Calculated properties

The (10-10) surface of RbTlI2 (R-3m) (4.3 Å film) was studied in r²SCAN, where its ionization potential (IP) equals 5.6 eV.
Within GGA-PBEsol, a neutral Mg interstitial in Mg2Zr4CN (P-3m1) (32-atom cell, from the pure elements) is found to have a formation energy of 1.4 eV.
Ru5Ni (10-10) (R32) (4.0 Å thick) was studied in BEEF-vdW, where its work function equals 4.7 eV.
A neutral Hf vacancy in Sr4HfO6 (R-3c) (simulation box of 44 atoms) was studied in HSE, where its calculated largest spacing between adjacent energy levels near the Fermi level equals 3.718 eV, its calculated electronic gap between occupied and empty levels equals 0.463 eV, its total spin moment per cell equals 4 μ_B and its max. atomic spin moment ms equals 0.615 μ_B.